| Compound | Space group | Theory | Result |
|---|---|---|---|
| orthorhombic Ag1 Ba1 Se3 Y1 | #63 | the study of doping limits (r2SCAN+rVV10, against HSE06's band edges) | CBM energy minus n-type Fermi-level pinning energy 0.869 eV; p-type Fermi-level pinning energy above the valence-band maximum -0.38 eV |
| tetragonal Ge1 K2 Se4 Zn1 | #121 | the study of doping limits (r2SCAN, against HSE06's band edges) | CBM energy minus n-type Fermi-level pinning energy 1.13 eV; p-type Fermi-level pinning energy above the valence-band maximum 0.31 eV; larger of the n-type and p-type doping limits 1.13 eV |